Computed values

compound; case; functional; remark; stable charge with the Fermi level at the VBM of Al0.25Ga0.75N [e]; stable charge with the Fermi level at the CBM of Al0.25Ga0.75N [e]
N dangling bond (backed by two Si and one Al) near the interface of Si3N4 on the polar faces of Al0.25Ga0.75N; 1.1 Å into the amorphous Si3N4 from interface 1, the metal face, (0001), of Al0.25Ga0.75N against Si3N4; TASK; "one site in one model; shallow levels aren't counted; the carrier is trapped on other atoms nearby"; 0.00; -1